Crystal	System	Method	Shortest bond from adsorbate N to surface Cu [Å]
HCN adsorbed on the clean Cu(111) surface	adsorbed as the whole molecule, 1.14 per square nanometre	rev-vdW-DF2	1.97